Calculated properties

- MgCu$_2$ZnO$_4$ (Pmm2), Pmm2 order with 67% unlike pairs: SevenNet-l3i5 (machine-learned potential) energy difference ΔE with respect to the Pmm2 arrangement having 100% dissimilar-atom pairs 24.18 meV per atom